DFT results

crystal, space group, functional, formation energy from the elements [eV per atom]
TiW₇ intermetallic, "P4/mmm, No. 123", DFT (r2SCAN), -0.07
NaAlTe2, I-42d, r²SCAN+rVV10, -0.80
MgFeGaO4, Imma, r²SCAN+U, -2.26
K₆PdSn₂ intermetallic, "R3̄m, No. 166", DFT (r2SCAN), -0.18
Hf7TiO16, P-1, hybrid DFT (HSE06), -3.56
Pt₅Au₄ intermetallic, "I4/mmm, No. 139", r²SCAN+rVV10, 0.05
CaF, P4/nmm, r²SCAN+rVV10, -3.17
melilite-type MgBa₂Ge₂O₇, -, hybrid DFT (HSE06), -2.47